Relaxed structures from a DFT study of perovskite SrHfO3 with 1 Zn for Hf and 2 La for Sr in 8 formula units; lowest arrangement found, stress-free

They can include metastable forms, forms that only their symmetry keeps from distorting, and reference structures, such as a clean host or a free molecule. Many lattices were held, and may come from another functional. Learned potentials proposed many of the starting structures, and made any amorphous part.

A crystal, started in the perovskite structure (7 Hf, 2 La, 24 O, 6 Sr and 1 Zn atoms), loosely relaxed in PBEsol with the lattice free:
40
Lattice="8.1306 -0.0091 -0.0511 -0.0091 8.115 0.0107 -0.0511 0.0107 8.119" pbc="T T T"
O 6.492 1.806 0.045
O 1.682 2.405 0.032
O 1.679 5.694 0.022
O 6.477 6.354 0.012
Sr 3.94 4.033 0.091
La 7.956 3.999 0.105
O 5.908 4.071 1.6
O 4.055 1.717 1.727
O 4.06 6.42 1.709
O 1.58 0.011 1.815
Hf 6.075 2.019 2.026
Hf 6.074 6.099 2.035
Hf 2.035 2.029 2.063
Hf 2.027 6.1 2.065
O 2.434 4.063 2.287
O 6.325 -0.003 2.412
O 0.005 2.451 2.376
O -0.01 5.654 2.381
Sr 4.191 0.075 3.996
O 5.864 2.449 4.014
Sr 0.097 0.06 4.055
O 2.319 1.722 4.073
O 5.83 5.695 4.059
O 2.324 6.45 4.085
La 7.837 3.948 4.26
Sr 3.973 4.002 4.296
O 1.721 4.084 5.703
O 0.014 1.84 5.766
O -0.022 6.375 5.783
O 5.763 8.103 5.88
Hf 2.018 2.04 6.114
Zn 6.052 2.026 6.098
Hf 1.998 6.112 6.112
Hf 6.055 6.13 6.096
O 6.528 4.12 6.343
O 4.004 2.349 6.394
O 4.029 5.778 6.393
O 2.207 0.012 6.513
Sr 0.002 0.096 7.914
Sr 4.273 0.124 7.932

A crystal, started in the perovskite structure (7 Hf, 2 La, 24 O, 6 Sr and 1 Zn atoms), loosely relaxed in PBEsol with the lattice free:
40
Lattice="8.1333 -0.0462 0.0055 -0.0462 8.1287 -0.009 0.0055 -0.009 8.1022" pbc="T T T"
O 5.79 1.806 0.038
O 2.201 2.479 0.009
O 6.297 6.407 0.01
O 2.255 8.097 1.631
O -0.004 1.771 1.662
O 6.463 4.023 1.712
O 4.025 5.718 1.7
Hf 2.022 1.99 2.024
Hf 6.072 1.97 2.026
Hf 1.992 6.073 2.02
Hf 6.046 6.056 2.022
O 4.045 2.288 2.332
O 1.638 4.031 2.411
O 8.088 6.295 2.43
O 5.767 8.073 2.369
O 1.774 1.63 4.044
O 6.507 2.292 4.016
O 5.871 5.585 4.046
O 2.404 6.298 4.049
Sr 4.009 0.178 4.131
Sr 3.906 4.086 4.086
La 7.937 4.114 4.102
Sr 7.888 0.108 4.153
O 1.64 4.042 5.723
O -0.03 6.338 5.695
O 4.023 2.291 5.805
O 5.782 8.041 5.752
Hf 2.041 1.988 6.072
Zn 6.071 1.959 6.075
Hf 1.997 6.073 6.073
Hf 6.047 6.07 6.075
O 0.033 1.801 6.437
O 6.492 4.066 6.384
O 4.02 5.732 6.383
O 2.255 8.087 6.427
La -0.009 3.765 8.01
Sr 4.287 3.835 8.001
Sr 4.199 8.028 8.025
Sr 0.052 8.059 8.047
O 1.516 5.74 8.095

A crystal, started in the perovskite structure (7 Hf, 2 La, 24 O, 6 Sr and 1 Zn atoms), relaxed in PBEsol with the lattice free:
40
Lattice="8.1104 -0.0111 -0.0066 -0.0111 8.1296 0.0515 -0.0066 0.0515 8.1271" pbc="T T T"
Sr 4.124 0.191 0.032
O 2.276 2.358 0.019
O 5.86 2.382 0.047
O 1.625 5.695 0.036
O 6.423 5.698 0.038
Sr 4.072 4.1 0.14
O 4.037 6.296 1.626
O -0.004 2.492 1.798
O 1.631 8.116 1.79
O 6.401 8.099 1.778
Hf 2.023 2.01 2.036
Hf 6.058 1.998 2.032
Hf 2.013 6.077 2.07
Hf 6.053 6.074 2.067
O 4.037 1.633 2.258
O 2.334 4.047 2.402
O 5.782 4.052 2.401
O 8.087 5.764 2.522
O 6.473 1.812 4.026
La 8.007 3.799 4.04
Sr 8.058 8.03 3.981
O 1.624 1.798 4.068
O 2.349 6.42 4.103
O 5.738 6.394 4.088
Sr 4.085 4.166 4.233
Sr 4.143 0.165 4.308
O 4.016 2.274 5.776
O 1.614 4.088 5.801
O 6.495 4.13 5.807
O -0.012 6.482 5.904
Hf 2.041 2.033 6.103
Zn 6.049 2.013 6.099
Hf 2.008 6.121 6.127
Hf 6.049 6.138 6.123
O 4.028 5.706 6.358
O 5.773 8.106 6.448
O 0.024 1.913 6.493
O 2.304 8.139 6.467
La 7.982 3.87 7.87
Sr 8.031 8.058 7.99

A crystal, started in the perovskite structure (7 Hf, 2 La, 24 O, 6 Sr and 1 Zn atoms), relaxed in r2SCAN+rVV10 with the lattice free:
40
Lattice="8.1239 -0.0103 -0.0059 -0.0103 8.1373 0.0367 -0.0059 0.0367 8.1346" pbc="T T T"
Sr 4.132 0.183 0.021
O 2.263 2.352 0.018
O 5.881 2.361 0.044
O 1.639 5.709 0.024
O 6.427 5.721 0.027
Sr 4.083 4.089 0.113
O 4.044 6.301 1.629
O -0.004 2.469 1.808
O 1.647 8.121 1.778
O 6.402 8.105 1.779
Hf 2.028 2.007 2.038
Hf 6.067 1.996 2.033
Hf 2.02 6.083 2.061
Hf 6.061 6.08 2.057
O 4.044 1.648 2.253
O 2.326 4.048 2.389
O 5.799 4.054 2.374
O 8.101 5.771 2.492
O 6.458 1.819 4.029
Sr 8.067 8.044 3.993
O 1.654 1.79 4.069
La 8.021 3.819 4.052
O 2.345 6.414 4.095
O 5.758 6.378 4.081
Sr 4.096 4.141 4.226
Sr 4.149 0.153 4.297
O 4.023 2.26 5.809
O 1.646 4.081 5.802
O 6.477 4.119 5.816
O -0.01 6.441 5.889
Hf 2.045 2.022 6.106
Zn 6.06 2.005 6.103
Hf 2.016 6.117 6.121
Hf 6.059 6.132 6.118
O 4.036 5.728 6.357
O 5.806 8.103 6.425
O 0.025 1.912 6.469
O 2.289 8.135 6.454
La 8.001 3.871 7.895
Sr 8.044 8.069 7.989

A crystal, started in the perovskite structure (7 Hf, 2 La, 24 O, 6 Sr and 1 Zn atoms), relaxed in LDA with the lattice free:
40
Lattice="8.0393 -0.0132 -0.0072 -0.0132 8.0598 0.0527 -0.0072 0.0527 8.0593" pbc="T T T"
Sr 4.094 0.202 0.03
O 2.249 2.352 0.02
O 5.804 2.357 0.042
O 1.599 5.639 0.036
O 6.374 5.649 0.037
Sr 4.037 4.065 0.147
O 3.999 6.25 1.591
O 8.032 2.468 1.786
O 1.596 8.046 1.767
O 6.358 8.028 1.76
Hf 2.004 1.99 2.021
Hf 6.003 1.977 2.016
Hf 5.996 6.023 2.047
Hf 1.996 6.028 2.052
O 4 1.6 2.238
O 2.322 4.013 2.392
O 5.716 4.015 2.38
O 8.014 5.709 2.508
Sr 7.983 7.956 3.939
O 1.61 1.771 4.036
O 6.406 1.787 4
La 7.937 3.765 4.009
O 5.674 6.341 4.053
O 2.34 6.379 4.068
Sr 4.051 4.134 4.209
Sr 4.111 0.173 4.279
O 3.988 2.254 5.736
O 1.603 4.053 5.744
O 6.427 4.087 5.759
O -0.014 6.424 5.843
Zn 5.997 1.996 6.049
Hf 2.023 2.015 6.053
Hf 1.992 6.07 6.076
Hf 5.992 6.084 6.072
O 3.991 5.649 6.313
O 0.017 1.895 6.432
O 5.722 8.042 6.397
O 2.285 8.069 6.431
La 7.914 3.836 7.808
Sr 7.957 7.981 7.915
